Mg₃N₂ (Pbcn, orthorhombic)
functional: r2SCAN
net magnetic moment μ: 0.0 μ_B/atom

Sc2AsTe (P63/mmc), spin-orbit: if heavy
functional: the Boltzmann equation for a metal (on r²SCAN's electron-phonon coupling, with PBEsol's spin-orbit correction)
ρ_ph(300 K) from r2SCAN with any SOC correction: 26.21 uOhm cm
smallest principal value of the phonon-limited resistivity tensor at 300 K: 18.41 uOhm cm
electrical resistivity anisotropy ratio (max/min): 9.39
r2SCAN electron mean free path at 300 K, including any spin-orbit correction: 7.6 nm
r2SCAN Drude scattering time τ of electrons at 300 K, including any SOC correction: 17.4 fs
r2SCAN square-wire resistivity ρ (w = 8 nm, T = 300 K, any SOC correction included): 29.7 uOhm cm

NiBe₃ (P3m1, trigonal)
functional: r2SCAN
product λ⟨ω²⟩ of EPC constant and mean square phonon frequency in r2SCAN, with any SOC correction: 571 meV²
logarithmically averaged phonon energy ħω_log: 39.3 meV

V3MoC4 (P63/mmc)
functional: r2SCAN
atomic volume: 9 A^3/atom

Rb₃ReO₅ (P1̄, triclinic)
functional: r2SCAN
ΔE_f: -1.9 eV per atom

CeV₄O₁₂ (P4/nbm, tetragonal), (111) surface
functional: r2SCAN
ionization energy: 8.6 eV

Ca3GeN3 (R-3), (3-2-12) surface
functional: r2SCAN
ionization energy: 2.9 eV

NaTlMg₆S₈ (Fm3̄m, cubic)
functional: HSE06
computed band gap: 1.9 eV